DFT results

bare GaAs(001)-β2(2×4), neutral Sn atom on Ga's site, 2.55 nm² cell
functional: HSE06-D3(BJ)//r2SCAN+rVV10
remark: r2SCAN+rVV10 missed its lab check; the reference has a trapped carrier, so it depends on that one's depth
ΔE_seg(6→2, 4-fold site), negative = favourable: -0.46 eV
layer-6-to-layer-2 threefold-site segregation energy, negative if favourable: -0.87 eV
E_seg, 6th → 4th layer (negative if favorable): -0.35 eV